Computed values

Calculations on a Ga atom (bonded to 4 O at 1.81 to 1.92 Å) in InGaZnO4 (amorphous) (defect-free, quenched sample 1) with r²SCAN with semicore states (remark: such values missed their lab check; a learned potential made the glass) yield a ⁷¹Ga NMR quadrupolar coupling parameter C_Q of 15.3 MHz.